MgCuAs (magnesium copper arsenide) in P4/nmm, Se atom occupying an As lattice site, at the chemical potential limit most favorable to the defect by r2SCAN with HSE06 band edges (remark: further charges may be stable) -> formation energy at the VBM for charge state +1 1.30 eV, formation energy at the VBM for charge state 0 1.52 eV